Calculated properties

| Compound | Space group | System | Functional | Result |
|---|---|---|---|---|
| SbB4N5 | I-4 | using the AlB4N5 cell parameters | PBEsol | mean nearest-neighbour distance 1.594 Å; average Sb-site bond length (4 nearest neighbors) 2.094 Å |
| GdY3Al4O12 | Pm | on the lattice of GdY3Sc4O12 | PBEsol | mean nearest-neighbour distance 2.061 Å; average Al-site bond length (6 nearest neighbors) 2.040 Å |
| ordered Cs0.5Rb0.5NaCdO2 | C2 | (001) biaxial strain, ε∥ = +2.4%, ε⊥ = 0 | r²SCAN | mean nearest-neighbour distance 2.443 Å; minimum distance from Cd to its nearest neighbors 2.238 Å; first-shell Cd bond distance (max.) 2.268 Å |
| rhombohedral BiFeO3 | R3c | +2% biaxial strain in the (11-20) plane, other dimensions held | HSE06 | mean nearest-neighbour distance 1.995 Å; minimum distance from Bi to its nearest neighbors 2.194 Å; first-shell Bi bond distance (max.) 2.673 Å |